the reaction HCOOH* → COOH* + H* on Ru(0001) precovered with 2.9 CH2CHCH2 per nm², 1.02 nm² cell / harmonic transition-state theory on rev-vdW-DF2 (remark: this method missed its lab check on clean surfaces' barriers; any barrier to entering the layer is left out) / log10 of the reaction probability per collision from the gas (300 °C, if the layer doesn't block it): -0.1
(CH3)3CNH2* → CH3C(CH2)(CH3)NH2* + H* on Ir(111) precovered with 2.9 PF3/nm², simulation cell of 1.03 nm² in the surface plane / harmonic transition-state theory on rev-vdW-DF2 (remark: this method missed its lab check on clean surfaces' barriers; any barrier to entering the layer is left out; may be too fast, as any rise to the separated fragments isn't counted) / log10 of the reaction probability per collision from the gas (300 °C, if the layer doesn't block it): 0.0
the reaction SiH3N(CH3)2* → SiH2N(CH3)2* + H* on Ru/Si-terminated CsCl-type RuSi(110) precovered with 4.1 N(CH3)2 per nm², 0.97 nm² cell / harmonic transition-state theory on r2SCAN+rVV10//rev-vdW-DF2 (remark: the same calculation in rev-vdW-DF2 missed its lab check on clean surfaces' barriers; the surface itself rearranges; the layer rearranges into a higher form than its reference, and a lower one may exist; an earlier saddle may be higher; may be too fast, as any rise to the separated fragments isn't counted) / log10 of the reaction probability per collision from the gas (300 °C, if the layer doesn't block it): 0.0
reaction Ru(C6H6)(chd)* → Ru(cyclo[CCHCHCHCHCH])(chd)* + H* on Al-terminated RuAl(100) precovered with 16.1 H per nm², 1.61 nm² cell, chd: 1,3-cyclohexadiene / harmonic transition-state theory on r2SCAN+rVV10//rev-vdW-DF2 (remark: the same calculation in rev-vdW-DF2 missed its lab check on clean surfaces' barriers; the barrier may be too high, as the path starts above the reactants' lowest state; any barrier to entering the layer is left out; may be too fast, as any rise to the separated fragments isn't counted) / log10 of the reaction probability per collision from the gas (300 °C, if the layer doesn't block it): -4.2
the reaction HCHO* → HCO* + H* on Mo(110) precovered with 4.5 N(CH3)2 per nm², 1.12 nm² cell / harmonic transition-state theory on rev-vdW-DF2 (remark: this method missed its lab check on clean surfaces' barriers; the layer rearranges into a higher form than its reference, and a lower one may exist; any barrier to entering the layer is left out) / log10 of the reaction probability per collision from the gas (300 °C, if the layer doesn't block it): 0.0
the reaction WOCl4* → WCl4* + O* on Si-terminated tetragonal WSi2(112) precovered with 3.2 N(CH3)2 per nm², 1.24 nm² cell / harmonic transition-state theory on r2SCAN+rVV10//rev-vdW-DF2 (remark: the same calculation in rev-vdW-DF2 missed its lab check on clean surfaces' barriers; the barrier may be far too high, as the path may not begin at the reactant's lowest pose; the surface itself rearranges; the path may rise further; any barrier to entering the layer is left out; only an estimate, as no saddle converged; may be too fast, as any rise to the separated fragments isn't counted) / log10 of the reaction probability per collision from the gas (300 °C, if the layer doesn't block it): 0.0
the reaction MoF6* → MoF5* + F* on Si-terminated Mo3Si(110) precovered with 17.7 Mo per nm², 1.35 nm² cell / harmonic transition-state theory on r2SCAN+rVV10//rev-vdW-DF2 (remark: the same calculation in rev-vdW-DF2 missed its lab check on clean surfaces' barriers; no saddle, as the path falls straight to the products; may be too fast, as any rise to the separated fragments isn't counted) / log10 of the reaction probability per collision from the gas (300 °C): 0.0
cleavage of one Al–CH3CH(CH2)CH3 bond in adsorbed Al(CH3CH(CH2)CH3)3 to give Al(CH3CH(CH2)CH3)2* + CH3CH(CH2)CH3* on the mixed-terminated (Al/Sc) Al3Sc(111) slab precovered by 5.4 I atoms per nm², simulation cell of 2.03 nm² in the surface plane / harmonic transition-state theory on RPBE//rev-vdW-DF2 (remark: the saddle has no imaginary mode on a rigid slab; any barrier to entering the layer is left out; may be too fast, as any rise to the separated fragments isn't counted) / log10 of the reaction probability per collision from the gas (300 °C, if the layer doesn't block it): -27.6
the reaction Si3H8* → SiH3SiH2* + SiH3* on Si-terminated PtSi(011) (axes b < a < c) precovered with 6.3 Cl per nm², 1.58 nm² cell / harmonic transition-state theory on RPBE//rev-vdW-DF2 / log10 of the reaction probability per collision from the gas (300 °C, if the layer doesn't block it): -33.2
reaction RhCl(CO)2* → Rh(CO)2* + Cl* on Si-terminated MnP-type RhSi(011) (axes b < a < c) precovered with 7.6 Cl per nm², simulation cell of 1.58 nm² in the surface plane / harmonic transition-state theory on r2SCAN+rVV10//rev-vdW-DF2 (remark: the same calculation in rev-vdW-DF2 missed its lab check on clean surfaces' barriers; the layer rearranges into a higher form than its reference, and a lower one may exist; any barrier to entering the layer is left out; may be too fast, as any rise to the separated fragments isn't counted) / log10 of the reaction probability per collision from the gas (300 °C, if the layer doesn't block it): 0.0
reaction Ni(EtCp)2* → Ni(EtCp)* + (EtCp)* on Ni/Si-terminated NiSi(111) precovered with 2.6 N(CH3)2 per nm², simulation cell of 1.54 nm² in the surface plane / harmonic transition-state theory on rev-vdW-DF2 (remark: this method missed its lab check on clean surfaces' barriers; a lower path may have been missed; any barrier to entering the layer is left out; only an estimate, as no saddle converged; may be too fast, as any rise to the separated fragments isn't counted) / log10 of the reaction probability per collision from the gas (300 °C, if the layer doesn't block it): -6.8
reaction Rh(acac)(cod)* → Rh(cyclo[CH2CH2CHCHCH2CHCHCH])(acac)* + H* on Rh(211) precovered with 7.3 CO per nm², 1.78 nm² cell, acac: acetylacetonate, cod: 1,5-cyclooctadiene / harmonic transition-state theory on RPBE//rev-vdW-DF2 (remark: any barrier to entering the layer is left out; may be too fast, as any rise to the separated fragments isn't counted) / log10 of the reaction probability per collision from the gas (300 °C, if the layer doesn't block it): -44.4